Task: estimate the optB86b-vdW result for Cu2Hf (10-11) (P6/mmm) (15.6 Å slab).
Answer: DOS near E_F (about ±0.2 eV) 0.607 states/eV per atom